First-principles data

We ran r2SCAN on YScTaNbO8 in P2 and found that its shortest bond length from Y to its first coordination sphere is 2.198 angstrom and its longest Y–neighbour distance in the first coordination sphere is 2.356 angstrom.

When Y5Rh2O12 in C2/m is calculated with r2SCAN, the shortest bond length from Y to its first coordination sphere is 2.291 angstrom and the longest Y–neighbour distance in the first coordination sphere is 2.393 angstrom.

When YAgSSe in P21 is calculated with HSE06, the shortest bond length from Y to its first coordination sphere is 2.740 angstrom and the longest Y–neighbour distance in the first coordination sphere is 2.891 angstrom.

We ran PBEsol on B1 Fe1 Y1 in P4/nmm (+2% equibiaxial strain in (001)) (remark: doubtful) and found that its shortest bond length from Y to its first coordination sphere is 2.826 angstrom and its longest Y–neighbour distance in the first coordination sphere is 2.848 angstrom.

When As5 Hf2 P1 Y4 in Cm is calculated with r2SCAN, the shortest bond length from Y to its first coordination sphere is 2.837 angstrom and the longest Y–neighbour distance in the first coordination sphere is 2.891 angstrom.

When O6 Sn1 Y2 Zn1 in C2/m is calculated with r2SCAN, the shortest bond length from Y to its first coordination sphere is 2.188 angstrom and the longest Y–neighbour distance in the first coordination sphere is 2.314 angstrom.